Calculated properties

According to r2SCAN-D4/SMD//B3LYP-D4, the aqueous cleavage of the Ti-N bond of Ti(OH)3-NHTi(OH)3 (a cluster model of the oxidised surface of a nitride of Ti) by acetic acid (plus 3 explicit H2O, etchant conc. 1 M, route beginning with attachment of the incoming group to the metal) (remark: this method missed its lab check; includes the metal's uptake of water; the metal may hold too few waters; forms with a further bridge, which can be much lower, were left out) has a Gibbs energy of the reactant complex relative to the separated reactants (25 °C) of -27.9 kJ/mol, a Gibbs energy of the first transition state relative to the separated reactants (Ti-O forms, 25 °C) of -9.7 kJ/mol, a Gibbs energy of the intermediate relative to the separated reactants (with the bond whole and a new group other than water on the metal, 25 °C) of -28.4 kJ/mol, a Gibbs energy of the second transition state relative to the separated reactants (Ti-N breaks, 25 °C) of -14.2 kJ/mol and a Gibbs energy of the product complex relative to the separated reactants (25 °C) of -84.8 kJ/mol.

According to r2SCAN ΔSCF on r2SCAN+rVV10 geometries, a surface Ti atom (bonded to F and 4 O; 1.4 Å below the surface's top heavy atom; one of 6 alike) of fluorinated anatase TiO2(001), with 4.7 terminal F per nm² (remark: its lab check passed, but had no case like this; the real surface's full reconstruction is left out; its calibration, in a metal, may not carry over; less sure for a transition metal in a compound) has a core-level Ti 2p3/2 binding energy (from the vacuum level, calibrated to one measured line) of 464.35 eV.

At the ωB97M-V//ωB97X-D3(BJ) level, the IrCl(CO)3···SiH2 reactant complex on the gas-phase insertion pathway to Ir(SiH2Cl)(CO)3 (singlet spin state) (remark: not checked against measurements) shows an enthalpy at 298 K relative to the separated reactants of -156.8 kJ/mol.

According to PBEsol, a SrTiO3-based perovskite alloy with 1 La on the Sr sublattice and 1 Al on the Ti sublattice per 4 formula units (lowest-energy arrangement identified, (110) epitaxial film, biaxial misfit strain 0%, P1, a_pc ≤ b_pc) (remark: not checked against measurements; for one orientation of the dopants; the cell is polar, so this may be a frozen ferroelectric's response; omits the quantum motion that keeps real SrTiO3 non-polar; includes local shifts around the defects) has an ionic polarization from formal charges of 4.1 μC/cm².

At the ωB97M-V//ωB97X-D3(BJ) level, gaseous Pt(OH) (name: hydroxoplatinum) shows a change in the cation's energy on relaxing from the neutral's geometry of -0.06 eV and a change in the anion's energy on relaxing from the neutral's geometry of -0.03 eV.

According to r2SCAN+rVV10, P42/nmc-phase ZrO2 with 12.5% Al and 6.25% Ti cation substitution, compensated by vacancies on 3.12% of the O sites (0 GPa, Zr26Al4Ti2O62 quasirandom supercell, single configuration) has a volume per cation site of 33.14 Å³.

At the HSE06 on r2SCAN+rVV10 geometries level, calcium- and germanium-codoped wurtzite AlN, with 8.33% and 8.33% of cation sites occupied, respectively (no applied stress, one quasirandom Al40Ca4Ge4N48 supercell, single-domain homogeneous reversal by way of the h-BN-type structure) (remark: not checked against measurements) shows a switching barrier of 252.5 meV per formula unit.

At the r2SCAN level, an In atom (bonded to 6 O; 3.69 Å from the defect) at interstitial H (charge -1; as H on metal; nearest metals In at 1.8 Å, In at 1.9 Å, In at 3.2 Å, In at 3.3 Å and In at 3.4 Å) in am-In2O3 (remark: not checked against measurements; a learned potential made the glass; usually not the lowest form at this charge; includes a lasting rearrangement of the glass; without the cell's charged background, about 0.2 eV higher per unit of positive charge; with the core hole its sign may differ) shows an initial-state In 1s binding-energy shift (relative to its element's mean in the defect-free film) of 0.10 eV and an initial-state In 1s binding-energy shift (relative to the same atom without the defect) of 0.13 eV.

According to LAK on r2SCAN geometries, a Ga atom (bonded to 4 O; 2.95 Å from the defect) at an O vacancy holding one H (charge +1; as H on metal; the missing O was bonded to 3 Ga; nearest metals Ga at 1.8 Å, Ga at 2.3 Å, Ga at 2.8 Å, Ga at 3.0 Å and Ga at 3.1 Å) in amorphous In-Ga-Zn oxide (In:Ga:Zn = 1:4:1) (remark: such values missed their lab check; a learned potential made the glass) has a quadrupole coupling C_Q of ⁷¹Ga of 23.4 MHz.

At the PBEsol level, a tungsten substitutional on aluminum (W_Al) in Al3Ni2 (space group P-3m1) (Al sublattice, 2d sites) (remark: not checked against measurements) shows a formation energy relative to that of W's most stable site (extreme Ni-rich limit, where a native defect costs no energy) of 0.84 eV, a formation energy relative to that of W's most stable site (extreme Al-rich limit, where a native defect costs no energy) of 1.45 eV and a formation energy relative to that of W's most stable site (chemical potentials midway between their two extremes) of 1.14 eV.

At the ωB97M-V//ωB97X-D3(BJ) level, gaseous Cu(nacnac)(CO) (name: carbonyl(N,N'-dimethyl-2,4-pentanediiminato)copper) shows a N 2p share of the orbital emptied by vertical ionization of 46 %, a C 2p share of the orbital emptied by vertical ionization of 45 %, a H 1s share of the orbital emptied by vertical ionization of 5 % and a root-mean-square radius of the orbital emptied by vertical ionization of 2.0 Å.

According to PBEsol ΔSCF on HSE06 geometries, an Al atom (bonded to 4 O at 1.76 to 1.80 Å; 4.5 Å into the amorphous Al2O3 from the interface at the Si face (0001) of 4H-SiC) in a stack of Al2O3 on (0001) 4H-SiC (remark: atoms' shifts narrowly missed their lab check; one small model of the interface; the frozen core made Al's shifts 12% off in test molecules) has a core-level Al 2p binding-energy shift (relative to the mean line inside the amorphous Al2O3) of -0.06 eV, an initial-state part of the Al 2p shift (relative to the mean line inside the amorphous Al2O3) of -0.03 eV and a final-state (screening) part of the Al 2p shift (relative to the mean line inside the amorphous Al2O3) of -0.03 eV.

According to ωB97M-V//ωB97X-D3(BJ), the gas-phase protolysis Ir(acac)(CO)2 + HI → IrI(CO)2 + Hacac (Hacac: acetylacetone (enol), acac: acetylacetonate) has a Eckart tunneling factor at the highest transition state (100 °C) of 1, a Eckart tunneling factor at the highest transition state (200 °C) of 1, a Eckart tunneling factor at the highest transition state (300 °C) of 1 and a Eckart tunneling factor at the highest transition state (400 °C) of 1.

At the PBEsol level, the band of the antisymmetric Si-O stretch of O bonded to two Si (the higher in wavenumber of 2 such; one mode per cell) at the reacting site after the step O-H* + O-SiCl3* → (O)2SiCl2* + HCl (earlier: SiCl4 binds at O-H and loses Cl as HCl) on a-SiO2 with 4.1 surface OH sites per nm² (slab model with a cell area of 1.5 nm²) (remark: such values missed their lab check in r2SCAN+rVV10; one small patch, and a learned potential made the glass; the product may have lower forms) shows a harmonic wavenumber of 1022 cm-1.

At the HSE06 on r2SCAN geometries level, an In atom (neighbours O at 2.07, 2.09, 2.11, 2.18 and 2.25 Å; nearest metal Ga at 3.08 Å; 4.05 Å from the defect) at an O vacancy (charge +1; the missing O was bonded to 1 In and 3 Ga; nearest metals In at 2.0 Å, Ga at 2.1 Å, Ga at 2.2 Å, Ga at 2.4 Å and Ga at 3.1 Å) in In-Ga-O in the amorphous phase (In:Ga at. ratio 1:2) (remark: a learned potential made the glass; this form is never the stable one in HSE06) shows a net s spin on the atom (in its PAW sphere) of 0.002 electrons, a net p spin on the atom (in its PAW sphere) of 0.000 electrons and a net d spin on the atom (in its PAW sphere) of 0.000 electrons.

According to PBE0-D3(BJ)//ωB97X-D3(BJ), the gas-phase dissociative ionization e⁻ + SnH2(OMe)2 → SnH(OMe)2⁺ + H + 2 e⁻ (remark: not checked against measurements) has a thermochemical threshold energy at 0 K of 10.30 eV.

At the HSE06 level, the vacancy–hydrogen complex (Vac_Al–H_i) in alpha-Al2O3 (charge 0, spin 1, about C1 symmetry, nucleus: O with 4 Al at 1.87 to 2.01 Å, 2.5 Å from the atom with the most spin) (remark: the ground state is unsure; the sign means little, as η is near 1) shows a quadrupole coupling eQVzz/h of ¹⁷O of -1.04 MHz and a field-gradient asymmetry η of 0.90.

According to ωB97M-V/SMD//B3LYP-D4, OH⁻-mediated Si–O bond scission in aqueous Si(OH)3-OTi(OH)3 (a molecular model of titanium silicate) (3 additional explicit H₂O, etchant at 1 mol L⁻¹, associative reaction path) (remark: this method missed its lab check; the metal has fewer neighbors than in many solids, so may react far more easily than its film; the metal may hold too few waters; forms with a further bridge, which can be much lower, were left out) has a Gibbs energy barrier at 25 °C (largest rise from the reactants or any minimum reached first) of 81.6 kJ/mol and a log10 of the Eyring rate per bond in s⁻¹ (25 °C, 1 mol/L of etchant) of -1.5.

At the r2SCAN+rVV10 level, one Kr atom in ZrO2 in non-crystalline form (remark: not checked against measurements; a learned potential made the glass; may be too low, as a cell with no path isn't counted; in some cells a lower path may be missing, or one of the path's saddles is unconfirmed, so the barrier may be too low) shows a barrier to permeation (highest point of the easiest path through the glass, relative to the free gas, median over 4 cells) of 6.21 eV, a barrier to permeation with zero-point energy (highest point of the easiest path through the glass, relative to the free gas, median over 4 cells) of 6.24 eV, a barrier to diffusion (highest point of the easiest path through the glass, relative to the lowest site, median over 4 cells) of 4.19 eV and a barrier to diffusion with zero-point energy (highest point of the easiest path through the glass, relative to the lowest site, median over 4 cells) of 4.19 eV.

At the r2SCAN+rVV10 level, a free-standing (0001) film of 4 cation layers cut from hexagonal (P-3m1) La2O3 (planes indexed in a 3.9 × 3.9 × 6.1 Å lattice, (2×2) surface mesh, loading of 7 H2O/53 Å² on each face) (remark: not checked against measurements; the film left that phase as it relaxed, and what it became depends on the search; the phase may yet survive in DFT) shows an excess stress per face along the cell's 7.86 Å edge (positive if tensile) of -2.04 N/m, an excess stress per face perpendicular to the cell's 7.86 Å edge (positive if tensile) of -1.69 N/m and a magnitude of the shear excess stress per face along the cell's 7.86 Å edge of 0.08 N/m.

According to PBE0-D3(BJ)/SMD//B3LYP-D4 with 12 explicit outer waters, the ligand exchange reaction [In(H2O)6]³⁺ + H2NSO3⁻ → [In(H2NSO3)(H2O)5]²⁺ + H2O in water (ligand, in any protonation state: sulfamate) (remark: the same calculation in ωB97M-V/SMD missed its lab check; the method's mean absolute error on like measurements is 2.2 log units) has a log10 of the binding constant at 25 °C of 0.5.

According to r2SCAN+rVV10, the etch step F(g) → F (on the site's own Ge), with the surface's Si-Si and Ge-F parted (the first reaction of F• near the Ge-Si back bond of (*Si)GeF3; once the site has reacted with 2 F2; Ge in place of the reacting Si atom) on Si(100)-(2×1), with one F on each dimer atom (1.18 nm² cell) has a length of the new Ge-F bond in the product of 1.70 Å.

At the r2SCAN level, an O atom (bonded to 4 In; 3.29 Å from the defect) at an O vacancy holding one H (charge +1; as H on metal; the missing O was bonded to 2 In and 1 Zn; nearest metals In at 1.9 Å, In at 2.2 Å, Zn at 3.0 Å, Ga at 3.2 Å and In at 3.7 Å) in amorphous indium gallium zinc oxide with an atomic ratio of In:Ga:Zn = 3:1:1 (remark: such values missed their lab check; a learned potential made the glass; includes a lasting rearrangement of the glass) shows a quadrupole coupling C_Q of ¹⁷O of 1.76 MHz and a field-gradient asymmetry η of 0.11.

At the scalar-relativistic r2SCAN level, an isolated pair of neutral Hf and Au atoms (lowest electronic state found, head-on collision, by centre-of-mass energy) (remark: not checked against measurements; lacks spin-orbit coupling, which matters here) shows a distance of closest approach (at 1 eV) of 1.928 Å, a distance of closest approach (at 3 eV) of 1.853 Å, a distance of closest approach (at 10 eV) of 1.694 Å, a distance of closest approach (at 30 eV) of 1.486 Å and a distance of closest approach (at 100 eV) of 1.229 Å.

According to harmonic transition-state theory on RPBE//rev-vdW-DF2, dissociation of adsorbed C2H6 into 2 adsorbed CH3 on Ir(111) (remark: only an estimate, as no saddle converged; the reactant is unbound in this method, so this means little) has a log10 of the forward rate constant in s⁻¹ (200 °C) of -12.3, a log10 of the forward rate constant in s⁻¹ (300 °C) of -8.4 and a log10 of the forward rate constant in s⁻¹ (400 °C) of -5.6.

According to r2SCAN, an In atom (bonded to 4 O and 2 H; to 5 O without the defect; 1.83 Å from the defect) at an O vacancy holding two H (charge 0; as two H on metals; the missing O was bonded to 2 In and 1 Ga; nearest metals In at 1.8 Å, Ga at 1.8 Å, In at 2.3 Å, Ga at 3.1 Å and Ga at 3.2 Å) in amorphous indium gallium zinc oxide with an atomic ratio of In:Ga:Zn = 1:3:2 (remark: such values missed their lab check, which had only other elements; a learned potential made the glass) has a quadrupole coupling C_Q of ¹¹⁵In of 258 MHz and a field-gradient asymmetry η of 0.67.

At the transition-state theory on r2SCAN+rVV10 level, the reaction RuO4 → RuO3* + O* at a full inhibitor layer of 1,3-dimethylimidazol-2-ylidene (bound by IMe → C5H7N2* + ½ H2; 3.4 per nm²) on pristine TiN(100) (1.78 nm² surface unit cell, gas-phase pressure of 10 Pa) (remark: not checked against measurements; from a constrained structure, not a true saddle; its electronic state is in doubt; other bonds change too; with estimated vibrations) shows a log10 of the reverse rate constant in s⁻¹ (250 °C) of 6.8 and a log10 of the reaction probability per collision (250 °C) of 0.0.

At the r2SCAN level, the nitrogen–hydrogen complex (N_C–H_i) in 4H-SiC (quasi-cubic C site, spin moment 1 μB in charge state +1 and 0 μB in charge state 0) (remark: one charge is never the lowest (negative U); such values missed their lab check) shows an emission width at 0 K (electron capture at charge +1) of 0.54 eV.

At the RPBE level, a Si dangling bond (backed by one Ge, one O and one Si) near the interface of HfO2/SiO2 on Si0.75Ge0.25(001) strained to Si (0.6 Å into the Si0.75Ge0.25 from interface 1, the upper (001) face of Si0.75Ge0.25 against SiO2, total charge 0, reaction: Si-H → bare Si + H on a nearby anion) (remark: one path at one site in one model; the same calculation in HSE06 missed its lab check) shows a forward barrier of 3.08 eV.

According to TASK, the C interstitial near the SiO2/4H-SiC(1-100) interface (0.1 Å into the amorphous SiO2 from interface 1, bonded to 1 C + 1 O + 1 Si at charge +2, bonded to 1 C + 3 Si at charge -2) (remark: one site in one model; one charge is only metastable; the same calculation in HSE06 missed its lab check) has a transition level above valence band of 4H-SiC (-1/-2) of 3.10 eV.

At the rev-vdW-DF2 with HSE06 band edges level, Mn on Hf's site in monoclinic HfO2 (space group P21/c) (with the pure elements as reservoirs) (remark: not checked against measurements) shows a formation energy with Fermi level in mid gap of 6.34 eV and a most stable charge with Fermi level in mid gap of -1 e.

At the r2SCAN level, an In atom (with a share of the trapped electrons; neighbours O at 2.10, 2.19, 2.20 and 2.24 Å; nearest metal In at 2.99 Å; 2.86 Å from the defect) at interstitial H (charge -1; as a hydroxyl; nearest metals Ga at 2.3 Å, Zn at 2.5 Å, In at 2.7 Å, In at 2.8 Å and Zn at 2.8 Å) in amorphous In-Ga-Zn oxide (In:Ga:Zn = 2:1:1) (remark: not checked against measurements; a learned potential made the glass; it may ionize in a larger cell; metals trap two of the electrons, and in HSE06 such forms are almost never as stable as charge +1; includes a lasting rearrangement of the glass; without the cell's charged background, about 0.2 eV higher per unit of positive charge; with the core hole its sign may differ) shows an initial-state In 1s binding-energy shift (relative to its element's mean in the defect-free film) of 0.27 eV and an initial-state In 1s binding-energy shift (relative to the same atom without the defect) of -0.16 eV.